Simulation summary

formula, space group, method, magnetic moment per atom [Bohr magnetons per atom]
ZrK2Ge2O7, No. 15, r2SCAN, 0.00